Computed values

With DFT-PBEsol, we obtain for orthorhombic Sn2AlLiO6 in Pmm2 a volume per atom of 12.2 Å³/atom.

With DFT (r2SCAN), we obtain for tetragonal Co8MoV in P4/m (remark: doubtful) a ρ_calc of 8.944 g/cm³, a mean nearest-neighbor separation of 2.486 Å, a lattice parameter a of 5.677 Å, a c-axis lattice parameter of 3.563 Å and a Co-site bond length averaged over the 12 nearest neighbours of 2.530 Å.

With EAM (force field), we obtain for rhombohedral CuAg6 in R-3 a c44 of 29.02 GPa, a ν_H of 0.364, a polycrystalline P-wave velocity of 3.934 km s⁻¹, a polycrystalline transverse sound velocity of 1.817 km s⁻¹ and a Debye temperature from elastic constants of 239.4 K.

With DFT (r2SCAN), we obtain for trigonal K5RbP2 in P3m1 (remark: doubtful) a m_h* (harmonic average over directions) of 1.792 m_0.

With WC, we obtain for tetragonal SnFeMg in P4/nmm (parallel spins) a largest single-site spin moment (m_max) of 2.355 Bohr magnetons.

Calculations on cubic HgFe4Ta in F-43m (at the lattice parameters of TaFe4Zn) with SOGGA11 yield a computed energy band gap of 0.00 eV.

Calculations on CaLaIrZn in Amm2 with hybrid DFT (HSE06) yield an enthalpy of formation of -0.49 eV/atom.

With DFT (LDA), we obtain for triclinic C4H12F4O2Se2Sn2 in P-1 (at 2 GPa) a computed energy band gap of 3.50 eV.

With DFT-PBEsol, we obtain for FeInF6 in R-3m (remark: not the ground state) a mean nearest-neighbor separation of 1.960 Å, a lattice parameter a of 6.611 Å and a Fe-site bond length averaged over the 6 nearest neighbours of 1.907 Å.

Calculations on tetragonal NiPt6Fe in P4/mmm with MACE-MPA-0 (machine-learned potential) yield a volume per atom of 14.8 Å³/atom.

Calculations on Hf6MoSi in Pm-3 with hybrid DFT (HSE06) yield a computed energy band gap of 0.00 eV.

Calculations on rhombohedral Al6Si5 in R-3c with hybrid DFT (HSE06) yield an average electron effective mass of 0.24 m_0.